Relaxed structures from a DFT study of interstitial H at the Cd core of the 30° Shockley partial in CdTe (F-43m)

They can include metastable forms and reference structures, such as a clean host or a free molecule. Learned potentials proposed many of the starting structures, and made any amorphous part.

The defect in the dipole's cell (Cd288HTe288, charge +1), relaxed in r2SCAN:
577
Lattice="24.8616 -22.7179 1.0841 23.4425 22.7179 -1.3517 0 0 18.5481" pbc="T T T"
Te 14.403 10.815 -0.662
Cd 33.181 11.878 -0.668
Te 30.522 10.89 -0.551
Te 19.812 7.056 -0.489
Te 27.887 7.096 -0.459
Cd 22.484 8 -0.452
Cd 30.54 8.07 -0.531
Te 22.479 10.844 -0.488
Cd 17.088 11.748 -0.55
Cd 25.153 11.803 -0.491
Te 17.125 14.615 -0.547
Te 25.175 14.64 -0.464
Cd 19.82 15.548 -0.471
Cd 27.852 15.614 -0.508
Cd 27.936 4.272 -0.384
Te 19.883 18.402 -0.392
Te 27.898 18.445 -0.422
Cd 22.583 19.371 -0.374
Cd 17.444 0.374 -0.053
Cd 25.507 0.47 -0.138
Te 20.355 -4.251 0.13
Te 28.422 -4.266 0.073
Cd 31.09 -3.351 0.088
Cd 23.009 -3.312 0.064
Te 33.913 -8.033 0.248
Te 36.607 -4.175 0.229
Te 17.766 -8.033 0.344
Cd 36.599 -7.1 0.329
Cd 15.043 -3.245 0.345
Cd 12.419 -7.072 0.613
Cd 39.349 -3.404 0.61
Te 9.74 -8.031 0.731
Te 12.4 -4.279 0.69
Cd 7.137 -3.28 0.848
Te 39.681 -0.527 0.888
Te 47.596 -0.502 0.853
Cd 44.957 0.471 0.912
Te 7.235 -0.449 0.964
Cd 4.602 0.501 1.086
Te 4.872 3.334 1.325
Cd 7.596 4.251 1.337
Cd 39.968 4.39 1.31
Cd 37.362 0.816 1.395
Te 7.654 7.107 1.444
Te 39.931 7.185 1.4
Te 13.117 3.176 1.618
Te 37.245 3.534 1.633
Cd 10.372 7.971 1.557
Cd 34.542 8.139 1.62
Te 34.534 10.942 1.642
Cd 13.069 11.776 1.645
Te 15.761 7.032 1.737
Te 34.984 -0.61 1.839
Cd 15.774 4.164 1.785
Cd 31.892 4.307 1.838
Te 31.905 7.118 1.787
Cd 18.439 7.97 1.821
Te 18.444 10.83 1.776
Te 26.504 10.867 1.827
Cd 21.125 11.771 1.828
Cd 29.171 11.84 1.769
Te 21.157 14.621 1.847
Te 29.182 14.665 1.804
Te 21.261 3.3 1.935
Te 23.856 7.08 1.875
Cd 26.518 8.035 1.857
Cd 23.842 15.58 1.857
Te 23.897 18.421 1.939
Cd 26.585 19.401 1.904
Cd 13.593 0.304 1.986
Te 29.284 3.313 1.962
Cd 23.919 4.244 1.965
Cd 29.495 0.506 2.134
Te 26.873 -0.495 2.191
Cd 21.499 0.473 2.173
Te 18.868 -0.488 2.26
Cd 24.406 -18.444 2.438
Te 24.379 -4.258 2.387
Cd 27.041 -3.331 2.377
Te 21.715 -19.42 2.508
Te 24.471 -15.609 2.526
Cd 27.161 -14.663 2.501
Te 27.173 -11.818 2.526
Cd 29.861 -10.901 2.544
Te 21.781 -8.028 2.544
Te 29.839 -8.045 2.502
Cd 24.45 -7.093 2.488
Te 32.46 -4.277 2.456
Cd 19.004 -3.31 2.455
Cd 19.183 -14.612 2.618
Te 35.245 -11.871 2.627
Cd 21.824 -10.854 2.568
Cd 32.523 -7.162 2.561
Te 16.369 -4.287 2.629
Cd 35.182 -3.661 2.601
Te 19.146 -11.798 2.664
Te 37.945 -8.055 2.661
Cd 16.421 -7.094 2.671
Cd 13.775 -10.845 2.845
Te 13.754 -8.04 2.913
Cd 40.651 -7.177 2.856
Te 40.708 -4.301 2.925
Cd 43.431 -3.373 3.014
Cd 11.123 -3.278 3.035
H 34.439 0.488 2.986
Cd 8.412 -7.073 3.057
Te 8.44 -4.258 3.147
Te 43.615 -0.523 3.224
Cd 41.021 0.527 3.241
Te 11.188 -0.475 3.329
Cd 8.579 0.534 3.263
Te 3.27 -0.476 3.397
Cd 0.627 0.481 3.448
Te 41.185 3.326 3.616
Te 8.948 3.344 3.663
Cd 38.594 8.122 3.734
Cd 11.718 4.172 3.866
Te 11.7 7.042 3.899
Te 35.903 7.204 3.929
Cd 35.884 4.417 4.005
Te 14.407 10.824 3.977
Cd 33.18 11.88 3.969
Te 17.209 3.279 4.147
Cd 14.397 7.944 4.051
Cd 30.532 8.074 4.102
Te 30.52 10.892 4.082
Cd 17.092 11.751 4.091
Cd 25.153 11.806 4.147
Te 17.128 14.617 4.093
Cd 27.852 15.616 4.13
Te 33.288 3.325 4.182
Cd 19.873 4.22 4.243
Te 19.814 7.068 4.154
Te 27.883 7.094 4.179
Cd 22.487 8.006 4.19
Te 22.479 10.849 4.15
Te 25.175 14.642 4.173
Cd 19.824 15.55 4.167
Te 19.885 18.402 4.249
Te 27.898 18.447 4.212
Te 25.293 3.297 4.297
Cd 27.931 4.27 4.289
Cd 22.584 19.37 4.266
Te 30.801 -0.551 4.5
Te 14.902 -0.506 4.497
Te 22.865 -0.485 4.5
Cd 25.504 0.472 4.492
Cd 17.519 0.469 4.583
Cd 28.412 -18.445 4.733
Te 28.407 -4.274 4.713
Cd 23.016 -3.314 4.702
Te 25.711 -19.404 4.752
Cd 20.439 -18.429 4.835
Te 28.489 -15.601 4.817
Cd 23.156 -14.649 4.85
Cd 25.831 -10.88 4.844
Te 25.799 -8.039 4.811
Cd 28.474 -7.123 4.816
Te 20.365 -4.263 4.772
Cd 31.086 -3.402 4.793
Te 20.471 -15.605 4.929
Cd 31.191 -14.682 4.851
Te 23.151 -11.816 4.884
Te 31.211 -11.824 4.867
Cd 33.912 -10.938 4.948
Te 33.913 -8.057 4.886
Cd 20.429 -7.086 4.867
Te 36.658 -4.254 4.924
Cd 15.025 -3.282 4.946
Cd 17.803 -10.858 4.992
Te 17.768 -8.045 4.984
Cd 36.609 -7.162 4.989
Cd 33.174 0.692 5.088
Te 15.121 -11.79 5.151
Cd 12.42 -7.083 5.249
Te 12.394 -4.281 5.349
Cd 39.386 -3.388 5.252
Te 9.738 -8.029 5.368
Cd 7.14 -3.285 5.476
Te 39.611 -0.509 5.538
Te 47.595 -0.503 5.493
Te 7.251 -0.453 5.588
Cd 44.958 0.47 5.556
Cd 4.616 0.501 5.721
Cd 12.493 0.299 5.828
Te 4.882 3.333 5.961
Cd 7.611 4.244 5.995
Cd 39.979 4.392 5.959
Te 39.931 7.186 6.041
Te 7.659 7.099 6.089
Cd 37.28 0.782 6.209
Te 13.033 3.165 6.185
Cd 10.381 7.947 6.24
Te 37.267 3.524 6.3
Cd 34.545 8.14 6.26
Te 34.535 10.943 6.276
Cd 13.068 11.761 6.292
Cd 15.741 4.068 6.442
Te 15.737 6.967 6.378
Te 31.9 7.133 6.419
Te 18.435 10.809 6.414
Cd 29.17 11.836 6.406
Te 29.178 14.661 6.441
Cd 31.912 4.332 6.509
Te 23.86 7.079 6.512
Cd 18.405 7.943 6.463
Cd 26.521 8.037 6.498
Te 26.503 10.867 6.464
Cd 21.114 11.76 6.467
Te 21.154 14.612 6.485
Cd 23.838 15.576 6.496
Cd 26.588 19.399 6.542
Te 21.267 3.298 6.578
Te 29.307 3.283 6.596
Cd 23.922 4.243 6.608
Te 23.9 18.418 6.577
Te 26.83 -0.504 6.837
Cd 21.51 0.469 6.807
Cd 29.454 0.456 6.828
Te 18.878 -0.482 6.892
Te 34.935 -0.525 6.893
Te 24.371 -4.263 7.029
Cd 27.034 -3.338 7.026
Te 21.714 -19.421 7.146
Cd 24.404 -18.444 7.075
Cd 27.159 -14.662 7.137
Te 29.844 -8.044 7.138
Cd 24.446 -7.098 7.129
Te 32.481 -4.289 7.112
Cd 18.988 -3.308 7.074
Te 24.47 -15.609 7.162
Te 27.172 -11.818 7.163
Cd 21.823 -10.856 7.208
Cd 29.859 -10.899 7.18
Te 21.777 -8.031 7.187
Cd 32.533 -7.166 7.199
Cd 35.165 -3.445 7.177
Cd 19.183 -14.612 7.258
Te 35.246 -11.889 7.277
Te 19.145 -11.799 7.304
Te 37.956 -8.077 7.32
Cd 16.421 -7.079 7.3
Te 16.355 -4.276 7.26
Cd 13.775 -10.842 7.481
Cd 40.654 -7.174 7.495
Te 13.757 -8.038 7.551
Te 40.712 -4.301 7.576
Cd 8.407 -7.075 7.697
Cd 43.431 -3.373 7.656
Cd 11.084 -3.218 7.666
Te 8.425 -4.262 7.786
Te 43.605 -0.523 7.86
Cd 8.646 0.426 7.903
Cd 41.005 0.516 7.87
Te 3.276 -0.477 8.028
Cd 0.632 0.48 8.084
Te 11.234 -0.488 8.159
Te 8.93 3.28 8.312
Te 41.192 3.317 8.26
Cd 38.594 8.128 8.375
Cd 11.703 4.026 8.525
Cd 35.845 4.433 8.626
Te 11.709 6.944 8.553
Te 35.904 7.22 8.571
Te 14.406 10.805 8.618
Cd 33.18 11.876 8.604
Cd 14.379 7.926 8.678
Cd 30.533 8.073 8.746
Te 30.519 10.891 8.719
Cd 17.088 11.746 8.726
Te 17.128 14.612 8.731
Te 17.196 3.227 8.792
Te 33.281 3.311 8.813
Te 19.81 7.055 8.785
Te 27.885 7.087 8.813
Cd 22.482 8 8.824
Te 22.477 10.844 8.786
Cd 25.151 11.803 8.785
Te 25.174 14.64 8.81
Cd 19.821 15.548 8.804
Cd 27.851 15.615 8.766
Te 25.3 3.298 8.935
Cd 19.845 4.204 8.874
Cd 27.946 4.26 8.909
Te 19.888 18.401 8.887
Te 27.898 18.445 8.852
Cd 22.586 19.371 8.902
Te 14.861 -0.557 8.962
Te 22.852 -0.484 9.148
Te 30.876 -0.511 9.132
Cd 17.444 0.373 9.221
Cd 25.49 0.472 9.15
Cd 33.483 0.514 9.194
Cd 23.005 -3.314 9.34
Te 25.712 -19.404 9.387
Cd 28.412 -18.447 9.364
Te 25.805 -8.038 9.448
Te 20.35 -4.253 9.404
Te 28.415 -4.27 9.351
Cd 31.081 -3.351 9.414
Cd 20.441 -18.431 9.476
Te 28.485 -15.601 9.453
Cd 31.183 -14.675 9.484
Cd 23.158 -14.649 9.488
Te 23.153 -11.817 9.521
Te 31.21 -11.819 9.502
Cd 25.833 -10.878 9.483
Te 33.915 -8.05 9.527
Cd 20.424 -7.076 9.505
Cd 28.481 -7.118 9.453
Te 36.631 -4.226 9.51
Te 20.473 -15.607 9.567
Cd 33.908 -10.922 9.58
Cd 17.803 -10.849 9.629
Te 17.763 -8.036 9.619
Cd 36.602 -7.121 9.616
Cd 15.043 -3.246 9.619
Te 15.122 -11.784 9.788
Cd 12.418 -7.073 9.887
Cd 39.347 -3.386 9.888
Te 9.739 -8.032 10.003
Te 12.399 -4.28 9.963
Cd 7.138 -3.281 10.122
Te 47.595 -0.502 10.127
Te 39.598 -0.506 10.172
Te 7.236 -0.45 10.238
Cd 44.956 0.469 10.188
Cd 4.604 0.501 10.36
Te 4.872 3.333 10.599
Cd 7.596 4.25 10.612
Cd 39.962 4.386 10.591
Te 7.654 7.105 10.718
Te 39.932 7.183 10.677
Cd 37.249 0.768 10.835
Cd 10.372 7.967 10.832
Te 13.117 3.176 10.893
Te 37.256 3.518 10.913
Cd 34.536 8.145 10.898
Te 34.533 10.948 10.915
Cd 13.071 11.768 10.924
Te 15.762 7.031 11.015
Cd 29.17 11.841 11.042
Cd 15.774 4.162 11.061
Cd 31.923 4.306 11.124
Te 23.857 7.08 11.148
Te 31.901 7.121 11.052
Cd 18.439 7.969 11.097
Cd 26.521 8.033 11.13
Te 18.444 10.828 11.052
Te 26.505 10.865 11.1
Cd 21.125 11.77 11.104
Te 21.158 14.62 11.123
Te 29.182 14.666 11.078
Cd 23.842 15.58 11.133
Te 21.262 3.3 11.21
Te 29.306 3.293 11.231
Cd 23.921 4.243 11.241
Te 23.899 18.421 11.215
Cd 26.586 19.401 11.179
Cd 13.594 0.304 11.262
Cd 29.504 0.471 11.434
Te 18.864 -0.488 11.536
Te 26.866 -0.494 11.463
Te 34.894 -0.517 11.47
Cd 21.495 0.473 11.452
Cd 24.408 -18.444 11.713
Te 24.374 -4.26 11.662
Te 32.494 -4.274 11.728
Cd 19.003 -3.31 11.73
Cd 27.035 -3.328 11.656
Te 21.72 -19.422 11.784
Te 24.473 -15.608 11.8
Cd 27.162 -14.661 11.776
Te 27.175 -11.817 11.8
Cd 21.823 -10.855 11.842
Cd 29.862 -10.896 11.819
Te 21.78 -8.029 11.818
Te 29.848 -8.042 11.776
Cd 24.449 -7.094 11.763
Cd 32.533 -7.144 11.834
Cd 35.183 -3.396 11.785
Cd 19.182 -14.611 11.893
Te 35.246 -11.876 11.903
Te 19.146 -11.798 11.938
Te 37.952 -8.068 11.944
Cd 16.42 -7.093 11.946
Te 16.368 -4.286 11.903
Cd 13.774 -10.844 12.119
Cd 40.649 -7.168 12.129
Te 13.754 -8.038 12.187
Te 40.706 -4.296 12.202
Cd 8.413 -7.073 12.329
Cd 43.425 -3.372 12.288
Cd 11.124 -3.278 12.309
Te 8.441 -4.257 12.421
Te 43.602 -0.522 12.492
Cd 8.58 0.534 12.538
Cd 40.999 0.516 12.493
Te 11.188 -0.475 12.603
Te 3.273 -0.476 12.671
Cd 0.631 0.481 12.719
Te 8.949 3.344 12.938
Te 41.189 3.317 12.889
Cd 38.596 8.129 13.007
Cd 11.719 4.172 13.142
Cd 35.855 4.435 13.237
Te 11.701 7.043 13.175
Te 35.906 7.223 13.203
Cd 33.18 11.884 13.242
Cd 14.397 7.946 13.329
Te 14.407 10.826 13.26
Te 17.21 3.279 13.423
Te 33.283 3.335 13.449
Te 19.816 7.068 13.429
Te 27.886 7.091 13.448
Cd 30.534 8.077 13.368
Te 22.481 10.849 13.425
Te 30.52 10.896 13.354
Cd 17.092 11.754 13.366
Cd 25.156 11.805 13.421
Te 17.128 14.619 13.366
Te 25.176 14.642 13.447
Cd 19.822 15.551 13.442
Cd 27.854 15.616 13.405
Cd 19.875 4.221 13.518
Cd 27.944 4.264 13.539
Cd 22.49 8.006 13.465
Te 19.883 18.403 13.522
Te 27.9 18.446 13.487
Cd 22.582 19.37 13.54
Te 25.299 3.299 13.569
Cd 33.459 0.534 13.715
Te 14.902 -0.505 13.773
Te 22.865 -0.483 13.776
Te 30.863 -0.508 13.767
Cd 25.506 0.472 13.766
Cd 17.52 0.47 13.86
Te 25.713 -19.403 14.026
Cd 28.413 -18.444 14.007
Te 20.366 -4.261 14.047
Te 28.415 -4.267 13.982
Cd 23.017 -3.312 13.977
Cd 31.084 -3.347 14.016
Cd 20.438 -18.43 14.108
Te 28.49 -15.6 14.092
Cd 31.192 -14.679 14.125
Cd 23.157 -14.647 14.124
Te 31.212 -11.823 14.14
Cd 25.833 -10.876 14.118
Te 25.804 -8.036 14.084
Cd 20.432 -7.084 14.141
Cd 28.479 -7.114 14.085
Te 36.631 -4.226 14.129
Te 20.473 -15.605 14.202
Te 23.153 -11.815 14.158
Cd 33.913 -10.933 14.221
Te 33.915 -8.055 14.159
Cd 36.599 -7.119 14.241
Cd 15.026 -3.281 14.221
Cd 17.806 -10.854 14.266
Te 17.77 -8.041 14.259
Te 15.125 -11.783 14.425
Cd 12.421 -7.08 14.523
Cd 39.344 -3.388 14.517
Te 9.738 -8.024 14.642
Te 12.395 -4.278 14.624
Cd 7.141 -3.285 14.751
Te 39.605 -0.507 14.805
Te 47.598 -0.503 14.762
Cd 44.962 0.471 14.814
Te 7.252 -0.452 14.862
Cd 4.616 0.502 14.995
Cd 12.492 0.299 15.103
Te 4.883 3.334 15.236
Cd 39.968 4.388 15.221
Cd 7.612 4.246 15.27
Te 39.934 7.185 15.311
Cd 37.25 0.77 15.433
Te 7.66 7.103 15.363
Te 13.034 3.166 15.46
Te 37.26 3.519 15.536
Cd 10.382 7.953 15.515
Cd 34.539 8.15 15.526
Te 34.535 10.953 15.55
Cd 13.063 11.784 15.564
Cd 15.742 4.07 15.717
Cd 31.913 4.333 15.74
Te 15.739 6.969 15.654
Te 31.898 7.142 15.686
Cd 18.407 7.944 15.737
Te 18.436 10.81 15.688
Te 26.506 10.867 15.738
Cd 21.116 11.761 15.741
Cd 29.174 11.835 15.682
Te 29.18 14.66 15.716
Te 23.863 7.079 15.786
Cd 26.526 8.036 15.765
Te 21.155 14.613 15.759
Cd 23.839 15.576 15.769
Cd 26.588 19.399 15.816
Te 21.27 3.299 15.852
Te 29.305 3.298 15.866
Cd 23.927 4.243 15.877
Te 23.899 18.419 15.851
Te 34.884 -0.525 16.008
Te 26.855 -0.495 16.099
Cd 21.514 0.47 16.083
Cd 29.487 0.474 16.058
Te 18.882 -0.48 16.168
Cd 24.404 -18.443 16.349
Te 24.379 -4.258 16.303
Te 32.484 -4.276 16.348
Cd 18.99 -3.306 16.349
Cd 27.042 -3.328 16.29
Te 21.715 -19.42 16.419
Te 24.471 -15.607 16.436
Cd 27.16 -14.659 16.411
Te 27.174 -11.815 16.436
Te 29.846 -8.04 16.409
Cd 24.45 -7.093 16.399
Cd 35.166 -3.404 16.387
Cd 19.184 -14.611 16.53
Cd 21.825 -10.854 16.481
Cd 29.86 -10.894 16.452
Te 21.781 -8.028 16.46
Cd 32.532 -7.149 16.461
Te 16.357 -4.274 16.534
Te 35.247 -11.882 16.552
Te 19.149 -11.798 16.578
Te 37.945 -8.05 16.581
Cd 16.422 -7.076 16.574
Cd 13.776 -10.838 16.754
Te 13.758 -8.033 16.826
Cd 40.651 -7.169 16.765
Te 40.7 -4.296 16.836
Cd 43.422 -3.372 16.925
Cd 11.084 -3.217 16.941
Cd 8.408 -7.074 16.972
Te 8.426 -4.261 17.061
Te 43.622 -0.523 17.124
Cd 41.028 0.52 17.106
Cd 8.646 0.427 17.178
Te 3.275 -0.477 17.302
Te 11.234 -0.487 17.434
Cd 0.631 0.481 17.355
Te 41.187 3.319 17.525
Te 8.931 3.281 17.586
Cd 38.603 8.136 17.64
Cd 11.703 4.029 17.799
Te 11.709 6.948 17.826
Te 35.91 7.236 17.837
Cd 35.878 4.452 17.854
Cd 14.378 7.934 17.95
Cd 33.403 0.6 18.147
Te 17.198 3.228 18.066
Te 33.286 3.385 18.077
Cd 19.846 4.205 18.146
Te 14.862 -0.556 18.235
Te 25.298 3.296 18.209
Te 22.864 -0.482 18.421
Te 30.858 -0.506 18.397
Cd 28.413 -18.445 18.638
Te 25.712 -19.403 18.661
Cd 20.438 -18.43 18.746
Te 28.487 -15.599 18.726
Te 25.806 -8.035 18.721
Cd 28.482 -7.117 18.721
Te 20.474 -15.606 18.84
Cd 31.185 -14.671 18.757
Cd 23.159 -14.648 18.761
Te 23.155 -11.815 18.795
Te 31.212 -11.814 18.775
Cd 25.834 -10.876 18.755
Cd 20.428 -7.074 18.778
Cd 33.91 -10.911 18.852
Cd 17.807 -10.845 18.901
Te 15.126 -11.777 19.061
